Calculated properties

Within PET-MAD-S 1.6 (machine-learned potential), tetragonal La<sub>2</sub>W<sub>4</sub>SiGe<sub>3</sub>C<sub>2</sub> in I4mm, tetragonal (under uniaxial strain of -1.6% in the [110] direction) is found to have a volume of 16.5 Å³/atom. Within PET-MAD-S 1.6 (machine-learned potential), monoclinic BaCuBiSe<sub>3</sub> in P2<sub>1</sub>/m, monoclinic (remark: doubtful) is found to have a lattice thermal conductivity at 300 K, averaged over x, y and z of 0.913 W/(m K) and an isotopically pure lattice thermal conductivity κ<sub>pure</sub> at 300 K, averaged over x, y and z of 0.914 W/(m K). BaSrN6Cl2 in Pm was studied in GGA-PBEsol, where its average high-frequency dielectric constant equals 3.352 and its n<sub>avg</sub> (long-wavelength limit, mean over directions) equals 1.831. Within HISS, HfTa2Zr3N6 in P-6m2 (on the lattice of HfTa2Nb3N6) is found to have a density of electronic states g(E) within roughly 0.4 eV on either side of the Fermi level of 0.274 states/eV per atom.